Calculated properties

According to LDA+SOC, TiW6 (R-3m) has a D(E) averaged from about 0.2 eV below to about 0.2 eV above E_F of 0.419 states/eV per atom.

At the rVV10 level, Zr2SSe2Te (Cm, no. 8) shows a D(E) averaged from about 0.2 eV below to about 0.2 eV above E_F of 0.105 states/eV per atom, a VRH shear modulus G of 20.13 GPa, a VRH-averaged elastic modulus E of 49.76 GPa and a Hill-averaged Poisson ratio of 0.236.